r2SCAN predicts that As on Ga's site next to N on As's site in zinc-blende GaAs in F-43m (remark: at or just beyond a band edge in HSE06) has a (0/+) charge transition level above the VBM of -0.23 eV. r2SCAN with HSE06 band edges gives a vacancy on the O sublattice (V_O) in NaBaP3O9 in No. 19 (site 4a at 0.18 0.69 0.13) (remark: further charges may be stable) a (0/2+) charge transition level above the VBM of 2.61 eV and a (0/2+) charge transition level below the CBM of 4.84 eV.